Calculated properties

| Formula | Symmetry | Case | Theory | Remark | Result |
|---|---|---|---|---|---|
| monoclinic ZrO₂ | P2₁/c, No. 14 | Nb substitutional on Zr, charge 0, spin 1/2, about C1 symmetry, nucleus: O with 1 Nb at 2.05 Å and 2 Zr at 2.05 to 2.17 Å, 2.05 Å from the atom with the most spin | r²SCAN on HSE06 geometries | - | ¹⁷O quadrupolar coupling constant CQ -1.25 MHz; spin-up minus spin-down electron count in the atom's Voronoi cell 0.028 electrons |
| monoclinic InGaZnO₄ | P2/m, No. 10 | oxygen divacancy, Ga and Zn ordered in rows, charge +1, spin 1/2, on the O site with 3 In and 1 Zn at a mean 2.12 Å and the O site with 3 In and 1 Zn at a mean 2.12 Å, about C2h symmetry, nucleus: O with 1 Zn at 1.98 Å and 3 In at 2.15 to 2.17 Å, 3.91 Å from the atom with the most spin, mean of 4 alike | HSE06 hybrid DFT | this charge is never the stable one; the sign means little, as η is near 1 | ¹⁷O quadrupolar coupling constant CQ 1.06 MHz; asymmetry of the EFG tensor 0.98 |
| rutile TiO₂ | P4₂/mnm, No. 136 | Rh substitutional on Ti, charge +2, spin 3/2, about C2 symmetry, nucleus: O with 3 Ti at 1.93 to 1.99 Å, 4.5 Å from the atom with the most spin, mean of 4 alike | r²SCAN on HSE06 geometries | the ground state is unsure; the sign means little, as η is near 1 | ¹⁷O quadrupolar coupling constant CQ 1.19 MHz |
| alpha-Al₂O₃ | R3̄c, No. 167 | Ca substitutional on Al complexed with a F substitutional on O, charge -1, spin 1/2, about C1 symmetry, nucleus: O with 4 Al at 1.86 to 2.02 Å, 2.02 Å from the atom with the most spin | r²SCAN on HSE06 geometries | this charge is never the stable one | ¹⁷O quadrupolar coupling constant CQ 2.27 MHz; spin-up minus spin-down electron count in the atom's Voronoi cell 0.036 electrons |
| ordered Hf₀.₅Zr₀.₅O₂ | Pc, No. 7 | Sc substitutional on Hf, polar orthorhombic phase, Hf and Zr in alternate (001) planes, charge +1, spin 1, about C1 symmetry, nucleus: O with 1 Sc at 2.15 Å, 1 Hf at 2.25 Å and 1 Zr at 2.27 Å, with the most spin, mean of 2 alike | r²SCAN on HSE06 geometries | a lower, rearranged state exists | ¹⁷O quadrupolar coupling constant CQ -11.8 MHz; spin-up minus spin-down electron count in the atom's Voronoi cell 0.716 electrons |
| HfO2 | Pca21 | N on O's site next to Ta on Hf's site, charge +1, spin 1/2, on the O site with 3 Hf at a mean 2.10 Å, about C1 symmetry, nucleus: O with 3 Hf at 2.03 to 2.16 Å, 2.68 Å from the atom with the most spin | r²SCAN on HSE06 geometries | the electron may be partly the host's own | ¹⁷O quadrupolar coupling constant CQ 1.75 MHz; spin-up minus spin-down electron count in the atom's Voronoi cell 0.041 electrons |
| β-Ga₂O₃ | - | S substitutional on O complexed with a Ga vacancy, charge 0, spin 1/2, on the Ga site with 4 O at a mean 1.84 Å and the O site with 3 Ga at a mean 1.87 Å, about C1 symmetry, nucleus: O with 3 Ga at 1.92 to 1.98 Å, 2.4 Å from the atom with the most spin | r²SCAN on HSE06 geometries | a lower, rearranged state exists; the sign means little, as η is near 1 | ¹⁷O quadrupolar coupling constant CQ -1.25 MHz |
| α-quartz SiO2 | P3221 | Zr on Si's site next to Zr on Si's site, charge -1, spin 1/2, about C1 symmetry, nucleus: O with 2 Zr at 1.93 to 1.98 Å, 1.98 Å from the atom with the most spin | DD-PBE0 on HSE06 geometries | a lower, rearranged state exists; the sign means little, as η is near 1 | ¹⁷O quadrupolar coupling constant CQ -1.36 MHz |
| tetragonal HfSiO₄ | I4₁/amd, No. 141 | Al substitutional on Si complexed with a F substitutional on O, charge -1, spin 1/2, about Cs symmetry, nucleus: O with 1 Si at 1.60 Å and 2 Hf at 2.18 to 2.19 Å, 2.18 Å from the atom with the most spin, mean of 2 alike | r²SCAN on HSE06 geometries | this charge is never the stable one; the sign means little, as η is near 1 | ¹⁷O quadrupolar coupling constant CQ 2.44 MHz |
| A-type La₂O₃ | - | Hf substitutional on La complexed with an O vacancy, charge 0, spin 1/2, on the O site with 4 La at a mean 2.39 Å, about Cs symmetry, nucleus: O with 1 Hf at 2.04 Å and 3 La at 2.38 to 2.47 Å, 2.45 Å from the atom with the most spin, mean of 2 alike | HSE06 hybrid DFT | this charge is never the stable one; the sign means little, as η is near 1 | ¹⁷O quadrupolar coupling constant CQ 0.68 MHz; asymmetry of the EFG tensor 0.90 |
| tetragonal ZrSiO₄ | I4₁/amd, No. 141 | Al substitutional on Si complexed with an O vacancy, charge 0, spin 1/2, about Cs symmetry, nucleus: O with 1 Al at 1.72 Å and 2 Zr at 2.05 to 2.22 Å, 1.72 Å from the atom with the most spin, mean of 2 alike | r²SCAN on HSE06 geometries | - | ¹⁷O quadrupolar coupling constant CQ 1.32 MHz; spin-up minus spin-down electron count in the atom's Voronoi cell 0.022 electrons |
| tetragonal GeO₂ | - | Ga substitutional on Ge, charge 0, spin 1/2, about Cs symmetry, nucleus: O with 3 Ge at 1.89 to 1.90 Å, 2.64 Å from the atom with the most spin, mean of 2 alike | r²SCAN on HSE06 geometries | - | ¹⁷O quadrupolar coupling constant CQ 7.12 MHz; spin-up minus spin-down electron count in the atom's Voronoi cell 0.036 electrons |
| cubic MgO | Fm3̄m, No. 225 | Na substitutional on Mg complexed with H in an interstitial position, charge -1, spin 1/2, about C3v symmetry, nucleus: O with 1 H at 2.00 Å and 6 Mg at 2.05 to 2.19 Å, 2.0 Å from the atom with the most spin | r²SCAN on HSE06 geometries | this charge is never the stable one | ¹⁷O quadrupolar coupling constant CQ -0.04 MHz; spin-up minus spin-down electron count in the atom's Voronoi cell 0.097 electrons |